Crystal & Symmetry & System & Theory & Remark & Result \\
\hline
(101) surface of α-cristobalite SiO2 with 4.9 fluorine atoms per square nanometer & - & etch step (*O)SiF3 + CHF3(g) → *OCHF2 + SiF4(g) (CHF3 breaking the last Si-O back bond; once the site has reacted with 2 HF), 1.63 nm² surface cell & r2SCAN+rVV10 & charges from the smooth valence density & atoms-in-molecules charge on the reacting silicon atom in the transition structure 3.30 e; atoms-in-molecules charge on the reacting oxygen atom in the transition structure -1.53 e; atoms-in-molecules charge on the reacting carbon atom in the transition structure 1.60 e; atoms-in-molecules charge on the reacting fluorine atom in the transition structure -0.84 e \\
ordered Ge0.25Si0.75 & P-4m2, #115 & point defect Ni(i), ordered compound, μ_i set to the pure elements & HSE06 & a lower state may be missing; a hybrid suits this metal reservoir poorly; not checked against measurements & formation energy with the Fermi level at midgap 0.72 eV; favored charge state for the Fermi level at the gap center 0.00 e; formation energy at the VBM for charge state 0 0.72 eV \\
amorphous phase of InGaZnO4 (3 K/ps quench) & - & O atom (neighbours Ga at 1.80 Å (which has 3 O), In at 2.16 Å (5 O), In at 2.18 Å (6 O); 2.92 Å from the defect) at an O vacancy (charge +1; the missing O was bonded to 2 In and 1 Ga; nearest metals Ga at 1.7 Å, In at 1.9 Å, In at 2.4 Å, Zn at 3.2 Å and Zn at 3.3 Å) & r²SCAN & a learned potential made the glass; this form is never the stable one in HSE06 & atomic s spin population ρ_s in the PAW sphere 0.004 electrons; α minus β p-electron population in the atom's PAW sphere 0.063 electrons \\
bare Ni(111) & - & ordered monolayer of the thiol C4H10S (R-SH → RS* + ½ H2, R = butyl), 4.81 molecules per nm², 1 per cell & rev-vdW-DF2 & this kind of calculation missed its lab check; such tilts were far too large & angle between the chain axis and the surface normal 30 ° \\
metal–ferroelectric–metal stack (P4mm BaTiO3 (001) film, TiN (001) electrodes, short-circuited) & - & 17 cation planes thick, ending in BaO, rock-salt TiN strained to fit the film, abrupt single-domain model & r2SCAN+rVV10 & not checked against measurements; the electrode is strained by up to 6.1%; carriers spilled into the film in r2SCAN+rVV10, so barriers and fields reflect a pinned band edge, not the interface & out-of-plane zero-field polarization of the structure at the film center 36.9 μC/cm²; D-field in the middle of the film 37.7 μC/cm² \\
HfO2 (amorphous, bare surface) & - & reaction [C2H6N]* + MoO2Cl2 → Cl* + [C2H6N]MoO2Cl at a full inhibitor layer of (dimethylamino)trimethylsilane (bound by SiMe3(NMe2) → SiC3H9* + C2H6N*; 0.8 per nm²), 1.19 nm² supercell & HSE06-D3(BJ)//r2SCAN+rVV10 & not checked against measurements; one patch of a glass that a learned potential made & overall energy change of reaction from isolated reactants to isolated products -0.81 eV \\
clean (001)-oriented C54 TiSi2 surface & - & surface Ti atom (bonded to H and 7 Si, and to C and Al of the adsorbate; 0.1 Å above the adsorbate-free surface's top heavy atom) beside intact adsorbed AlMe2(OiPr), adsorbed at an areal density of 0.64/nm² & r2SCAN ΔSCF on r2SCAN+rVV10 geometries & its lab check passed, but had no case like this; the thin slab distorts; the surface is metastable, as it has a lower form; its calibration, in a metal, may not carry over; a bond of the surface opens & binding energy of the Ti 2p3/2 photoemission line (zero at the Fermi level, calibrated using one measured line) 453.91 eV \\
gaseous Si(OMe)3(SMe) & - & - & PBE0-D3(BJ) & - & electric dipole moment 0.83 D; energy of the highest occupied molecular orbital -6.90 eV; theoretical energy difference between the LUMO and the HOMO 6.73 eV; vibrational zero-point energy 442.7 kJ/mol; molar entropy under standard conditions of pressure, 298 K 500 J/(mol K); harmonic frequency of the strongest IR band 1144 cm⁻¹ \\
Co(CO)4* → Co(CO)3* + CO* on Si-terminated CoSi2(111) with 16.1 preadsorbed Si atoms/nm² & - & surface cell area 1.12 nm² & r2SCAN+rVV10//rev-vdW-DF2 & this method puts whole depositions too far uphill & reaction energy at infinite separation of the adsorbed species 0.54 eV \\
the aqueous cleavage of the Si-Br bond of SiH2(SiH3)-Br (a cluster model of silicon after a halogen's etch) by HF2⁻ & - & 3 further explicit waters, etchant at 1 mol/L, associative path & PBE0-D3(BJ)/SMD//B3LYP-D4 & this method missed its lab check; rough, as its top isn't a saddle & maximum Gibbs energy rise from the reactants or any minimum to a later transition state at 25 °C 33.9 kJ/mol; log10 k (Eyring, per bond, k in s⁻¹, 25 °C, 1 M etchant) 6.9 \\
the aqueous cleavage of the Si-Sn bond of SiH2(OH)-SnH3 (a cluster model of SiGeSn) by water & - & 3 further explicit waters, in pure water, direct path with no adduct & ωB97M-V/C-PCM//B3LYP-D4 & this method missed its lab check & maximum Gibbs energy rise from the reactants or any minimum to a later transition state at 25 °C 59.0 kJ/mol; log10(k_Eyring/s⁻¹) per bond at 25 °C in pure water 2.5 \\
rutile GeO2 & P42/mnm & N on O's site next to a vacancy of O, charge +1 & r²SCAN & - & avg. Bader charge (3 O sites, 3.7 Å from defect center) -1.29 e; O Bader charge (one atom, 5.1 Å from the defect center) -1.31 e \\
gaseous HfF4(NH3) & - & name: amminetetrafluorohafnium & B2GP-PLYP-D3(BJ)//ωB97X-D3(BJ) & not checked against measurements; the ion is at best metastable & VDE (fragmented anion, loosely held together) 2.36 eV \\
adsorbed SiIOCH(CH2N(CH3)2)(CH3) on δ-Ni2Si(100) (Ni termination, lattice parameters b < a < c) & - & - & rev-vdW-DF2 & - & q_ads (Bader) 0.31 e; work function change upon adsorption at one adsorbate per 1.05 nm² -0.99 eV; highest harmonic vibrational frequency of the adsorbate 3046 cm⁻¹ \\
amorphous In-Ga-Zn oxide (In:Ga:Zn = 10:1:1) & - & H atom (of a hydroxyl; nearest O at 0.983 and 1.96 Å; its O has In at 2.11 Å (which has 6 O), In at 2.14 Å (6 O)) at interstitial H (charge -1; as a hydroxyl; nearest metals In at 2.6 Å, Ga at 2.7 Å, In at 2.7 Å, In at 3.1 Å and Zn at 3.2 Å) & HSE06 on r2SCAN geometries & such values missed their lab check, which had only other elements; a learned potential made the glass; metals trap two of the electrons, and in HSE06 such forms are almost never as stable as charge +1; includes a lasting rearrangement of the glass & ²H quadrupole coupling constant C_Q 0.243 MHz; EFG asymmetry parameter η 0.07 \\
amorphous In-Ga oxide (In:Ga = 1:2) & - & Ga atom (bonded to 4 O; 3.37 Å from the defect) at an O vacancy (charge 0; the missing O was bonded to 2 In and 2 Ga; nearest metals Ga at 1.5 Å, In at 1.9 Å, In at 2.3 Å, Ga at 2.5 Å and Ga at 3.4 Å) & LAK on r2SCAN geometries & such values missed their lab check; a learned potential made the glass & NQCC C_Q for Ga-71 -15.6 MHz \\
β-Si3N4(0001) with 6.0 NH2 and 6.0 NH per nm² & - & Hf atom (in C13H17HfO; bonded to O and 10 C, and to N of the surface) of the adsorbed product of the step N-H* + Hf(MeCp)2Me(OMe) → N-Hf(MeCp)2(OMe)* + CH4, coverage 0.67 per nm² & r2SCAN ΔSCF on r2SCAN+rVV10 geometries & its lab check passed, but had no case like this; its calibration, in a metal, may not carry over; the product may have lower forms; less sure for a transition metal in a compound & Hf 4f7/2 core-level binding energy (CLBE, from the surface's pre-adsorption vacuum level, aligned to one measured peak) 20.26 eV \\
Al3Sc(111) slab, Al/Sc-terminated, with adsorbed atomic C & - & - & RPBE//rev-vdW-DF2 & the same calculation in rev-vdW-DF2 missed its lab check; an adsorbed atom has sunk below the surface & ΔE_f [CH4(g)/H2(g) reference] 1.84 eV \\
AlN(10-10) fully covered by NH2 on the top Al sites and H on the top N sites, one per site & - & reaction N-AlCl2* + N2H4 → N-AlCl(NHNH2)* + HCl (co-reactant's ligand exchange; following N-H* + AlCl3 → N-AlCl2* + HCl; the grafted Al is bonded to one N and two NH2 of the surface), 0.93 nm² surface cell & transition-state theory on RPBE//r2SCAN+rVV10 & r2SCAN+rVV10 missed its lab check on barriers; a higher saddle may lie on the way; the products lie above the transition state & log10 of the reaction rate per free site in s⁻¹ from the gas at 1 Torr and 100 °C -12.5; log10 of the reaction rate per free site in s⁻¹ from the gas at 1 Torr and 200 °C -9.7; log10 of the reaction rate per free site in s⁻¹ from the gas at 1 Torr and 300 °C -7.9; log10 of the reaction rate per free site in s⁻¹ from the gas at 1 Torr and 400 °C -6.6 \\
a bilayer of α-In2Se3-type Ga2Se3 (fourfold side down) on α-In2Se3-type Ga2Se3 (fourfold side up) in AcBbA CbBaC stacking & - & sites lettered from the bottom, anions in capitals & HSE06 on r2SCAN+rVV10 geometries & not checked against measurements & theoretical band gap 1.65 eV \\
elemental silicon & Fd-3m, #227 & nitrogen at a substitutional silicon site at the extrinsic stacking fault on the (111) plane, q = +1 & r2SCAN (VASP) & not checked against measurements & segregation energy at the site closest to the fault plane (negative = bound) 0.042 eV; E_seg at the most stable site near the fault, negative for binding 0.005 eV \\
gaseous IrO2F & - & name: fluorodioxoiridium & B2GP-PLYP-D3(BJ)//ωB97X-D3(BJ) & not checked against measurements; spin-contaminated & adiabatic IP 11.37 eV \\
single Mn atom on unsupported 1H-phase MoTe2 monolayer with one Mo atom removed & - & at the highest point of the minimum-energy path through the sheet & r2SCAN+rVV10 & the spin state depends on the k-mesh & Hirshfeld atomic spin moment, Mn 5.05 μ_B; total spin moment M_tot 9 μ_B \\
CH3CH(C)NC(CH3)NCH(CH)CH3* dissociation into CH3CH(CH)NC(CH3)N* and CH3CHC* on Co(0001) & - & - & optB88-vdW//rev-vdW-DF2 & not checked against measurements & reaction energy at infinite separation of the adsorbed species -0.50 eV \\
short-circuited W(110)/Hf0.5Zr0.5O2(001)/W(110) capacitor with a polar Pca2_1 film & - & abrupt-interface single-domain slab with 8 cation planes, ordered cation arrangement, film lattice imposed in plane on bcc W, zero of polarization at cubic fluorite, 1/6 O inserted at the top interface per topmost cation, P toward the bottom electrode & r2SCAN+rVV10 & not checked against measurements & zero-field out-of-plane polarisation of the structure at the film centre, referenced to the cubic fluorite phase 58.9 μC/cm²; D-field in the middle of the film 59.7 μC/cm²; out-of-plane strain ε_zz in the middle of the film (vs. bulk at the same in-plane lattice constants) -0.2 %; mean bulk cation–anion polar displacement along the out-of-plane direction 0.29 Å \\
amorphous In-Ga-Zn-O (In:Ga:Zn = 2:1:1) & - & O atom (bonded to 2 In and 2 Zn; 3.64 Å from the defect) at an O vacancy holding one H (charge +1; as H on metal; the missing O was bonded to 4 In; nearest metals In at 2.0 Å, In at 2.3 Å, In at 2.5 Å, In at 2.7 Å and In at 3.6 Å) & r²SCAN & such values missed their lab check; a learned potential made the glass & electric quadrupole coupling constant C_Q of the O-17 nucleus -3.06 MHz; EFG asymmetry parameter η 0.39 \\
gas-phase reaction HfFCl3 → HfCl3 + F & - & - & PBE0-D3(BJ) & not checked against measurements & bond strength as the dissociation enthalpy at T = 298 K 644.6 kJ/mol; entropy change of the reaction at 298 K and 1 bar 135 J/(mol K) \\
charge-compensated Al-doped tetragonal ZrO2 (P42/nmc) with Al on 6.25% of cation sites and vacancies on 1.56% of O sites & - & in-plane lattice fixed to the polar phase's (111) plane at +1% biaxial strain, most stable orientation of this phase, one Zr30Al2O63 special quasirandom structure & r²SCAN & the same calculation in r2SCAN+rVV10 missed its lab check & total energy difference with respect to the Pca2_1 ferroelectric film 6.7 meV per formula unit \\
H12Si108 model of a-Si:H with 10% H & - & reaction Si-H + H2 → Si-H + H2 of one molecule with one Si-H bond, attack on Si at one representative 1.5 Å bond, its nearest-neighbour distances being 1.50 Å to H and 2.33, 2.35 and 2.48 Å to Si, with the outgoing H attached to 1 Si & r2SCAN+rVV10 & barely checked against measurements; a learned potential made the glass; other bonds change too; probably about 0.2 eV too low, to judge by coupled cluster on molecules & barrier height from the molecule's lowest-energy configuration adjacent to the bond 2.25 eV \\
CH3C(CH2)CH3/t-WSi2(112) (Si-terminated) & - & - & rev-vdW-DF2 & this method missed its lab check on binding energies & G_ads (harmonic), 10 Pa, 200 °C 0.11 eV; G_ads (harmonic), 10 Pa, 300 °C 0.39 eV; G_ads (harmonic), 10 Pa, 400 °C 0.67 eV \\
the gas-phase dissociation ZnF → Zn + F & - & - & r2SCAN-D4//ωB97X-D3(BJ) & not checked against measurements & bond dissociation energy (BDE) at 0 K 3.12 eV \\
a free-standing (001) film of 6 cation layers cut from polar orthorhombic (Pca21) Hf0.5Zr0.5O2 & - & polar axis c, Hf and Zr in alternate planes, 1×2 cell, with 1 × (O²⁻ added on the positive face and O²⁻ taken off on the negative face) per 53 Å² cell & one-shot HSE06 on r2SCAN+rVV10 orbitals and geometries & not checked against measurements; it may have no barrier to the lower form; only metastable; the k-mesh can miss a band edge & ionization potential of the positively poled surface 8.17 eV; ionisation energy I of the surface with negative bound charge 8.80 eV; χ (P⁺ surface) 3.12 eV; electron affinity χ of the negatively poled surface 3.75 eV; theoretical band gap (counting any surface states) 5.05 eV \\